Q: What does HSE give for InGa4As3NSb (Cm) (remark: doubtful: it includes the strain energy of another functional's geometry)?
A: The excess enthalpy over a mechanical mixture of Cm InGa4As4Sb and Cm InGa4N4Sb is 44.18 meV atom⁻¹.